DFT results

compound & symmetry & method & remark & piezoelectric matrix element d31 (strain-charge form) [pC/N] & piezoelectric matrix element d32 (strain-charge form) [pC/N] & piezoelectric matrix element d33 (strain-charge form) [pC/N] & piezoelectric matrix element d34 (strain-charge form) [pC/N] & piezoelectric matrix element d35 (strain-charge form) [pC/N] & piezoelectric matrix element d36 (strain-charge form) [pC/N] \\
\hline
LaVN3 & P1, triclinic & r2SCAN & signs depend on the cell's orientation & -2.8 & 1.0 & -10.9 & 19.1 & 10.5 & -4.9 \\